Calculated properties

formula  symmetry  method  result
Ti4Sb2N  I4/mmm  DFT-r2SCAN  field gradient Vzz (Sb) -2.33 ×10²¹ V/m²; field gradient's asymmetry (Sb) 0.11; quadrupole coupling size (Sb) 30.6 MHz; highest NQR line (Sb) 9.16 MHz; field gradient Vzz (N) 0.90 ×10²¹ V/m²; field gradient's asymmetry (N) 0.12
V2PdN  Pmmn  DFT-r2SCAN  elastic constant (C44) 94.0 GPa; elastic constant (C55) 53.4 GPa; elastic constant (C66) 113 GPa